First-principles data

r2SCAN+rVV10 gives InAlSe3 (space group No. 36) (temperature: 300 K) an intragrain lattice thermal conductivity along a for a grain size of 100 nm of 2.7 W m⁻¹ K⁻¹, a phonon thermal conductivity in the b direction inside one 100 nm grain of 0.41 W m⁻¹ K⁻¹ and a lattice contribution to the thermal conductivity along c within one grain of size 100 nm of 2.1 W m⁻¹ K⁻¹.
r2SCAN+U gives inverse spinel nickel gallate (space group No. 91) (temperature: 300 K) an intragrain lattice thermal conductivity along a for a grain size of 100 nm of 12 W m⁻¹ K⁻¹, a phonon thermal conductivity in the b direction inside one 100 nm grain of 12 W m⁻¹ K⁻¹ and a lattice contribution to the thermal conductivity along c within one grain of size 100 nm of 12 W m⁻¹ K⁻¹.
r2SCAN+rVV10 gives Fr2Ag2ZrSe4 (space group No. 21) (temperature: 300 K) an intragrain lattice thermal conductivity along a for a grain size of 100 nm of 0.62 W m⁻¹ K⁻¹, a phonon thermal conductivity in the b direction inside one 100 nm grain of 0.41 W m⁻¹ K⁻¹ and a lattice contribution to the thermal conductivity along c within one grain of size 100 nm of 0.66 W m⁻¹ K⁻¹.
r2SCAN+rVV10 gives Rb2Nb3Cl9 (space group No. 12) (temperature: 600 K) an intragrain lattice thermal conductivity along a for a grain size of 100 nm of 0.37 W m⁻¹ K⁻¹, a phonon thermal conductivity in the b direction inside one 100 nm grain of 0.26 W m⁻¹ K⁻¹ and a lattice contribution to the thermal conductivity along c within one grain of size 100 nm of 0.32 W m⁻¹ K⁻¹.
r2SCAN+U gives nickel niobate (space group No. 150) (temperature: 300 K) an intragrain lattice thermal conductivity along a for a grain size of 100 nm of 2.7 W m⁻¹ K⁻¹, a phonon thermal conductivity in the b direction inside one 100 nm grain of 2.7 W m⁻¹ K⁻¹ and a lattice contribution to the thermal conductivity along c within one grain of size 100 nm of 3.8 W m⁻¹ K⁻¹.
r²SCAN gives NaAlO2 (space group Pna21) (at 300 K) an intragrain lattice thermal conductivity along a for a grain size of 100 nm of 4.8 W m⁻¹ K⁻¹, a phonon thermal conductivity in the b direction inside one 100 nm grain of 6.6 W m⁻¹ K⁻¹ and a lattice contribution to the thermal conductivity along c within one grain of size 100 nm of 5.2 W m⁻¹ K⁻¹.
r²SCAN predicts that BaAu2GeS4 (space group No. 20) (temperature: 300 K) has an intragrain lattice thermal conductivity along a for a grain size of 100 nm of 1.4 W m⁻¹ K⁻¹, a phonon thermal conductivity in the b direction inside one 100 nm grain of 0.45 W m⁻¹ K⁻¹ and a lattice contribution to the thermal conductivity along c within one grain of size 100 nm of 0.45 W m⁻¹ K⁻¹.
r2SCAN+rVV10 predicts that Ni2P2Se3S3 (space group No. 1) (temperature: 300 K) has an intragrain lattice thermal conductivity along a for a grain size of 100 nm of 5.2 W m⁻¹ K⁻¹, a phonon thermal conductivity in the b direction inside one 100 nm grain of 5.0 W m⁻¹ K⁻¹ and a lattice contribution to the thermal conductivity along c within one grain of size 100 nm of 1.1 W m⁻¹ K⁻¹.
r²SCAN gives Cu2ZnSnSe3S (space group P1) (at 300 K) an intragrain lattice thermal conductivity along a for a grain size of 100 nm of 2.5 W m⁻¹ K⁻¹, a phonon thermal conductivity in the b direction inside one 100 nm grain of 2.6 W m⁻¹ K⁻¹ and a lattice contribution to the thermal conductivity along c within one grain of size 100 nm of 2.7 W m⁻¹ K⁻¹.
r2SCAN+U predicts that YMnGeO5 (space group P-1) (at 300 K) has an intragrain lattice thermal conductivity along a for a grain size of 100 nm of 2.9 W m⁻¹ K⁻¹, a phonon thermal conductivity in the b direction inside one 100 nm grain of 3.3 W m⁻¹ K⁻¹ and a lattice contribution to the thermal conductivity along c within one grain of size 100 nm of 3.1 W m⁻¹ K⁻¹.
r²SCAN gives magnesium fluoride (space group No. 141) (temperature: 600 K) an intragrain lattice thermal conductivity along a for a grain size of 100 nm of 7.2 W m⁻¹ K⁻¹, a phonon thermal conductivity in the b direction inside one 100 nm grain of 7.2 W m⁻¹ K⁻¹ and a lattice contribution to the thermal conductivity along c within one grain of size 100 nm of 3.9 W m⁻¹ K⁻¹.
r2SCAN+rVV10 predicts that RbFeSe2 (space group No. 15) (temperature: 300 K) has an intragrain lattice thermal conductivity along a for a grain size of 100 nm of 0.83 W m⁻¹ K⁻¹, a phonon thermal conductivity in the b direction inside one 100 nm grain of 0.48 W m⁻¹ K⁻¹ and a lattice contribution to the thermal conductivity along c within one grain of size 100 nm of 2.3 W m⁻¹ K⁻¹.
r²SCAN predicts that La3InCrS7 (space group No. 1) (temperature: 300 K) has an intragrain lattice thermal conductivity along a for a grain size of 100 nm of 0.72 W m⁻¹ K⁻¹, a phonon thermal conductivity in the b direction inside one 100 nm grain of 0.53 W m⁻¹ K⁻¹ and a lattice contribution to the thermal conductivity along c within one grain of size 100 nm of 0.55 W m⁻¹ K⁻¹.
r²SCAN gives YAlIrO6 (space group P-31c) (at 600 K) an intragrain lattice thermal conductivity along a for a grain size of 100 nm of 3.6 W m⁻¹ K⁻¹, a phonon thermal conductivity in the b direction inside one 100 nm grain of 3.6 W m⁻¹ K⁻¹ and a lattice contribution to the thermal conductivity along c within one grain of size 100 nm of 2.7 W m⁻¹ K⁻¹.
r²SCAN predicts that BaP8 (space group P-1) (at 600 K) has an intragrain lattice thermal conductivity along a for a grain size of 100 nm of 1.1 W m⁻¹ K⁻¹, a phonon thermal conductivity in the b direction inside one 100 nm grain of 1.2 W m⁻¹ K⁻¹ and a lattice contribution to the thermal conductivity along c within one grain of size 100 nm of 1.3 W m⁻¹ K⁻¹.
r2SCAN+rVV10 gives CuOsCl6 (space group C2/m) (at 300 K) an intragrain lattice thermal conductivity along a for a grain size of 100 nm of 2.0 W m⁻¹ K⁻¹, a phonon thermal conductivity in the b direction inside one 100 nm grain of 0.54 W m⁻¹ K⁻¹ and a lattice contribution to the thermal conductivity along c within one grain of size 100 nm of 4.7 W m⁻¹ K⁻¹.